We ran r2SCAN on Na4AlGa3P4H4 (space group Cm) and found that its hole mass (harmonic mean over directions) is 0.365 m_e and its energy of mixing from NaAlPH and NaGaPH in the P63mc structure is 0.858 meV/atom.
When K2TeI4 (space group I4/mmm) is calculated with AM05, the hole mass (harmonic mean over directions) is 3.490 m_e.